[DFT-r2SCAN] low-density a-InGaZnO4 (ρ = 5.24 g/cm³), O atom (bonded to 1 Ga and 2 Zn; 3.04 Å from the defect) at interstitial H (charge -1; as H on metal; nearest metals Zn at 1.6 Å, Zn at 1.7 Å, Ga at 3.0 Å, In at 3.1 Å and Zn at 3.1 Å) (remark: such values missed their lab check; a learned potential made the glass; usually not the lowest form at this charge; includes a lasting rearrangement of the glass; the sign means little, as η is near 1): C_Q (e²qQ/h) of ¹⁷O = 4.62 MHz, quadrupolar asymmetry parameter ηQ = 0.92